Computed values

Nb3Ru intermetallic [Pm-3n] by DFT (PBEsol) → formation enthalpy -0.2 eV/atom
titanium manganese rhodium germanide (TiMnRhGe) [F-43m] by PET-OMat-S+D3(BJ) (machine-learned potential) → formation enthalpy -0.7 eV/atom
potassium aluminum indium antimonide (K2AlInSb2) [Cm] by LAK → formation enthalpy -0.4 eV/atom
Mn13CoIr2 intermetallic [P4/mmm] by vdW-DF2 (remark: doubtful: it includes the strain energy of another functional's geometry) → formation enthalpy 0.0 eV/atom
TaTiIr6 [P-6m2] by DFT (PBEsol) → formation enthalpy -0.7 eV/atom
SnSiO4 [P321] by DFT (r2SCAN) → formation enthalpy -2.2 eV/atom
InGa2Al2P5 [C222] by WC (remark: doubtful: it includes the strain energy of another functional's geometry) → formation enthalpy -0.4 eV/atom
PbZrN2 [R-3m] by DFT (r2SCAN) → formation enthalpy -0.7 eV/atom
MnFe14Co intermetallic [Cmmm] by PET-OMat-S (machine-learned potential) → formation enthalpy 0.0 eV/atom
Hg2Tl4SeO [P2/m] by DFT (PBEsol) → formation enthalpy -0.3 eV/atom
Mg5Ni6Al intermetallic [Immm] by DFT (r2SCAN) → formation enthalpy -0.2 eV/atom
ZrRhPdAg intermetallic [Pmmm] by DFT (r2SCAN) → formation enthalpy -0.6 eV/atom
lithium lutetium fluoride (LiLuF4) [P2/c] by DFT (r2SCAN) (remark: doubtful: it includes the strain energy of another functional's geometry) → formation enthalpy -4.0 eV/atom
sodium calcium cobalt hydride (NaCaCoH6) [F-43m] by DFT (PBEsol) → formation enthalpy -0.5 eV/atom
Ca2Ag2CuNi7 intermetallic [Pm] by MS-PBEl (remark: doubtful: it includes the strain energy of another functional's geometry) → formation enthalpy 0.0 eV/atom
Zr5Au4Co intermetallic [P4/mmm] by DFT (r2SCAN) (remark: doubtful: it includes the strain energy of another functional's geometry) → formation enthalpy -0.5 eV/atom
HgZnSeTe [P-4m2] by PET-OMat-S (machine-learned potential) → formation enthalpy -0.4 eV/atom
CsKH2I4 [I422] by WC (remark: doubtful: it includes the strain energy of another functional's geometry) → formation enthalpy -0.9 eV/atom
tantalum iridium germanide (TaIrGe) [P-42m] by BLYP (remark: doubtful: it includes the strain energy of another functional's geometry) → formation enthalpy -0.3 eV/atom
magnesium iridium silicide (MgIr2Si2) [Pmmn] by DFT (r2SCAN) → formation enthalpy -0.6 eV/atom
Sr2GeO4 [I4/mmm] by DFT (r2SCAN) → formation enthalpy -2.7 eV/atom
W3Se2Te4 [P-6m2] by DFT (LDA) (remark: doubtful: it includes the strain energy of another functional's geometry) → formation enthalpy -0.2 eV/atom
YPdAu4 intermetallic [F-43m] by DFT (LDA) → formation enthalpy -0.5 eV/atom
VMnCo4Ga2 intermetallic [R3m], R3m ordering, 25% unlike pairs by DFT (PBEsol) → formation enthalpy -0.2 eV/atom